{"formula": "LaFeSi₂", "sg": "Cmcm", "case": "(1 0 0) surface, d_slab = 6.2 Å", "xc": "HSE", "remark": "doubtful: it includes the strain energy of another functional's geometry", "surface energy per unit area [J m⁻²]": 0.87}
{"formula": "HfPdAu₂", "sg": "Pmmn", "case": "(0 0 1) surface, d_slab = 5.0 Å", "xc": "HISS", "remark": "doubtful: it includes the strain energy of another functional's geometry", "surface energy per unit area [J m⁻²]": 1.36}
{"formula": "Ga₂Al₃As₄Sb", "sg": "Imm2", "case": "(0 1 0) surface, d_slab = 4.1 Å", "xc": "r2SCAN+SOC", "remark": "doubtful: it includes the strain energy of another functional's geometry", "surface energy per unit area [J m⁻²]": 0.61}
{"formula": "MgCdO₂", "sg": "Pmmn", "case": "(0 1 0) surface, d_slab = 9.0 Å", "xc": "r2SCAN+D3(BJ)", "surface energy per unit area [J m⁻²]": 1.04}